Q: What does transition-state theory on ωB97M-V//PBE0-D3(BJ) give for the gas-phase reaction Pd(acac)2 + HF → PdF(acac) + Hacac (acac: acetylacetonato) (remark: not checked against measurements; the saddle lies below the separated products; the barrier from the reactants' complex may be much higher)?
A: The log10 of the effective first-order rate constant in s⁻¹ for 100 Pa of coreactant at 200 °C is -5.9, the log10 of the effective first-order rate constant in s⁻¹ for 100 Pa of coreactant at 300 °C is -3.0 and the log10 of the effective first-order rate constant in s⁻¹ for 100 Pa of coreactant at 400 °C is -1.5.

Task: estimate the transition-state theory on ωB97M(2)//PBE0-D3(BJ) result for the gas-phase reaction SiMe4 + H2O → SiMe3(OH) + CH4 (remark: not checked against measurements; the barrier from the reactants' complex may be much higher).
Answer: log10 of the effective first-order rate constant in s⁻¹ for 100 Pa of coreactant at 200 °C -19.8, log10 of the effective first-order rate constant in s⁻¹ for 100 Pa of coreactant at 300 °C -15.8 and log10 of the effective first-order rate constant in s⁻¹ for 100 Pa of coreactant at 400 °C -13.0

Task: estimate the transition-state theory on ωB97M-V//PBE0-D3(BJ) result for the gas-phase reaction LaCp3 + NH3 → LaCp2(NH2) + CpH (remark: not checked against measurements; the saddle lies below the separated products; the barrier from the reactants' complex may be much higher).
Answer: log10 of the effective first-order rate constant in s⁻¹ for 100 Pa of coreactant at 200 °C -7.3, log10 of the effective first-order rate constant in s⁻¹ for 100 Pa of coreactant at 300 °C -5.5 and log10 of the effective first-order rate constant in s⁻¹ for 100 Pa of coreactant at 400 °C -4.2

Task: estimate the transition-state theory on PBE0-D3(BJ) result for the gas-phase reaction Rh(MeCp)(cod) + H2 → RhH(cod) + MeCpH (cod: 1,5-cyclooctadiene) (remark: not checked against measurements; the saddle lies below the separated products; oxidative addition wasn't searched).
Answer: log10 of the effective first-order rate constant in s⁻¹ for 100 Pa of coreactant at 200 °C -11.6, log10 of the effective first-order rate constant in s⁻¹ for 100 Pa of coreactant at 300 °C -8.9 and log10 of the effective first-order rate constant in s⁻¹ for 100 Pa of coreactant at 400 °C -7.0

Q: What does transition-state theory on ωB97M(2)//PBE0-D3(BJ) give for the gas-phase reaction Zr(OEt)4 + H2S → Zr(OEt)3(SH) + EtOH (remark: not checked against measurements; the saddle lies below the separated products; the barrier from the reactants' complex may be much higher)?
A: The log10 of the effective first-order rate constant in s⁻¹ for 100 Pa of coreactant at 200 °C is 0.4, the log10 of the effective first-order rate constant in s⁻¹ for 100 Pa of coreactant at 300 °C is 0.7 and the log10 of the effective first-order rate constant in s⁻¹ for 100 Pa of coreactant at 400 °C is 1.0.

Task: estimate the transition-state theory on PBE0-D3(BJ) result for the gas-phase reaction As(OEt)3 + HF → AsF(OEt)2 + EtOH (remark: not checked against measurements; the barrier from the reactants' complex may be much higher).
Answer: log10 of the effective first-order rate constant in s⁻¹ for 100 Pa of coreactant at 200 °C -2.7, log10 of the effective first-order rate constant in s⁻¹ for 100 Pa of coreactant at 300 °C -1.9 and log10 of the effective first-order rate constant in s⁻¹ for 100 Pa of coreactant at 400 °C -1.3

Task: estimate the transition-state theory on ωB97M-V result for the gas-phase reaction Y(OMe)3 + NH3 → Y(NH2)(OMe)2 + MeOH (remark: not checked against measurements; the saddle lies below the separated products; the reactants first form a complex; the barrier from the reactants' complex may be much higher).
Answer: log10 of the effective first-order rate constant in s⁻¹ for 100 Pa of coreactant at 200 °C -1.8, log10 of the effective first-order rate constant in s⁻¹ for 100 Pa of coreactant at 300 °C -0.3 and log10 of the effective first-order rate constant in s⁻¹ for 100 Pa of coreactant at 400 °C 0.8

Q: What does transition-state theory on ωB97M(2)//PBE0-D3(BJ) give for the gas-phase reaction Zn(iPr)2 + HF → Zn(iPr)F + C3H8 (remark: not checked against measurements; the barrier from the reactants' complex may be much higher)?
A: The log10 of the effective first-order rate constant in s⁻¹ for 100 Pa of coreactant at 200 °C is -1.2, the log10 of the effective first-order rate constant in s⁻¹ for 100 Pa of coreactant at 300 °C is -0.5 and the log10 of the effective first-order rate constant in s⁻¹ for 100 Pa of coreactant at 400 °C is 0.0.

Q: What does transition-state theory on r2SCAN-D4//PBE0-D3(BJ) give for the gas-phase reaction Nb(NtBu)(NEt2)3 + HF → Nb(NtBu)F(NEt2)2 + HNEt2 (remark: not checked against measurements; the reactants first form a complex; the barrier from the reactants' complex may be much higher)?
A: The log10 of the effective first-order rate constant in s⁻¹ for 100 Pa of coreactant at 300 °C is 6.5 and the log10 of the effective first-order rate constant in s⁻¹ for 100 Pa of coreactant at 400 °C is 5.9.

Q: What does transition-state theory on PBE0-D3(BJ) give for the gas-phase reaction ZrCp2Me2 + NH3 → ZrCpMe2(NH2) + CpH (remark: not checked against measurements; the barrier from the reactants' complex may be much higher)?
A: The log10 of the effective first-order rate constant in s⁻¹ for 100 Pa of coreactant at 200 °C is -12.9, the log10 of the effective first-order rate constant in s⁻¹ for 100 Pa of coreactant at 300 °C is -10.2 and the log10 of the effective first-order rate constant in s⁻¹ for 100 Pa of coreactant at 400 °C is -8.2.

Q: What does transition-state theory on PBE0-D3(BJ) give for the gas-phase reaction Mo(iPr-amd)3 + NH3 → Mo(NH2)(iPr-amd)2 + HiPr-amd (iPr-amd: N,N'-diisopropylacetamidinato) (remark: not checked against measurements; the saddle lies below the separated products; a ground state's spin is unsure; the barrier from the reactants' complex may be much higher)?
A: The log10 of the effective first-order rate constant in s⁻¹ for 100 Pa of coreactant at 200 °C is -0.9, the log10 of the effective first-order rate constant in s⁻¹ for 100 Pa of coreactant at 300 °C is 0.1 and the log10 of the effective first-order rate constant in s⁻¹ for 100 Pa of coreactant at 400 °C is 0.4.

Task: estimate the transition-state theory on ωB97M(2)//PBE0-D3(BJ) result for the gas-phase reaction TiEt4 + H2O → TiEt3(OH) + C2H6 (remark: not checked against measurements; the barrier from the reactants' complex may be much higher).
Answer: log10 of the effective first-order rate constant in s⁻¹ for 100 Pa of coreactant at 200 °C 0.0, log10 of the effective first-order rate constant in s⁻¹ for 100 Pa of coreactant at 300 °C 0.2 and log10 of the effective first-order rate constant in s⁻¹ for 100 Pa of coreactant at 400 °C 0.4